First-principles data

Ag₃NbZn₂ (space group P4/mmm) | BEEF-vdW | V/N 17.1 Å^3/atom
PbPt₇ (space group Fm-3m) | GFN1-xTB (tight binding) | V/N 17.7 Å^3/atom
Al₆MoNb (space group P4/mmm) | HSE | V/N 15.3 Å^3/atom
C₂NbTa (space group Cm) | PET-OMAD-S (machine-learned potential) | V/N 11.0 Å^3/atom
BInNP (space group C2/m) | r2SCAN+rVV10 | V/N 15.4 Å^3/atom
AlGaNi₂Sn (space group P2/m) | DFT-LDA (remark: doubtful: it includes the strain energy of another functional's geometry) | E_form -0.39 eV atom⁻¹
Co₃MnSc₂ (space group P-3m1) | mBEEF | calculated band gap 0.00 eV
PSeSn (space group Pnna), -3% biaxial strain in the (001) plane | rev-vdW-DF2 | harmonic mean of the directional hole effective masses 0.548 mₑ | strain energy 11.18 meV atom⁻¹ | direction-averaged in-plane stress σip (positive for tension) -2.253 GPa